DFT results

When a vacancy–hydrogen defect pair (V(Hf)–Hᵢ) in baddeleyite-type hafnia (charge -1, at a 3-fold site of O, C1 symmetry) is calculated with DFT (r2SCAN) (remark: the structure may be metastable in r2SCAN; the structure changed as it relaxed), the H-O bond distance at the defect site is 0.972 Å, the H···O distance from the defect H atom to the nearest acceptor it points toward is 2.232 Å, the length of the defect's O-O bond is 1.469 Å and the total spin magnetic moment is 0 μ_B.
We ran RPBE at r2SCAN's lattice on a vacancy–hydrogen defect pair (V(Zr)–Hᵢ) in ordered Hf₀.₅Zr₀.₅O₂ (space group #7) (polar orthorhombic phase, Hf and Zr in alternate (001) planes, charge -1, C1 symmetry) and found that its H-O bond distance at the defect site is 0.984 Å, its H···O distance from the defect H atom to the nearest acceptor it points toward is 1.978 Å and its length of the defect's O-O bond is 1.494 Å.